First-principles data

Calculations on a neutral Mg vacancy (site 2 of 2) in CaMg6Y [P-6m2] (48-atom cell, from the pure elements) with r2SCAN yield an E_f of 1.1 eV.

Calculations on a neutral rhodium self-interstitial (Rh_{i}) in trigonal Al3 Rh2 [P-3m1] (30-atom cell, Al-rich growth conditions) with PET-OMAD-S (machine-learned potential) yield an E_f of -0.6 eV.

With HSE06, we obtain for a neutral gallium-on-carbon antisite defect (Ga_{C}) in rhombohedral C1 Ga1 Hf2 [R3m] (28-atom supercell, elemental reference states) (remark: doubtful: it includes the strain energy of another functional's geometry) an E_f of 4.9 eV.

Calculations on a neutral Sb-on-Sn antisite in Sr2SnSb2 [P4/mbm] (30-atom cell, from the pure elements) with HSE06 (remark: doubtful: it includes the strain energy of another functional's geometry) yield an E_f of -0.1 eV.